Simulation summary

With r2SCAN meta-GGA, we obtain for Si on Ga's site with added H near the interface of SiO2 on the polar faces of GaN (SiO<sub>2</sub>/GaN interface 1, gallium-polar (0001) orientation of the GaN, 3.3 Å into the GaN) (remark: one site in one model; shallow levels aren't counted; its depth differs with its charge) a stable charge state q at E<sub>F</sub> = E<sub>V</sub> (GaN) of 2 e and a stable charge state at the CBM of GaN of 0.00 e.

With HSE06 hybrid DFT, we obtain for F_N near the Si<sub>3</sub>N<sub>4</sub>/GaN heterointerface on the polar faces (Si<sub>3</sub>N<sub>4</sub>/GaN interface 1, gallium-polar (0001) orientation of the GaN, 1.2 Å into the GaN) (remark: one site in one model; shallow levels aren't counted) a stable charge state q at E<sub>F</sub> = E<sub>V</sub> (GaN) of 2 e and a stable charge state at the CBM of GaN of 0.00 e.

Calculations on a Ga vacancy near the interface of pseudomorphic Al0.25Ga0.75N on GaN(0001) (6.1 Å into the Al0.25Ga0.75N from interface 2, the N face, (000-1), of GaN against Al0.25Ga0.75N, at a site bonded to 4 N) with HSE06 hybrid DFT (remark: one site in one model; shallow levels aren't counted; the defect moves or rebonds away from this site; includes a wider rearrangement of the stack) yield a stable charge state q at E<sub>F</sub> = E<sub>V</sub> (GaN) of 3 e and a stable charge state at the CBM of GaN of -3 e.

With r2SCAN meta-GGA, we obtain for interstitial oxygen close to the interface between HfO<sub>2</sub> and GaN(0001) (0.5 Å into the GaN from interface 1, the Ga face, (0001), of GaN against HfO2, bonded to 4 Ga at charge +1, bonded to 1 Ga + 1 Hf + 1 N at charge 0) (remark: one site in one model; shallow levels aren't counted; includes a wider rearrangement of the stack; the defect moves or rebonds away from this site; its depth differs with its charge) a stable charge state q at E<sub>F</sub> = E<sub>V</sub> (GaN) of 1 e and a stable charge state at the CBM of GaN of 0.00 e.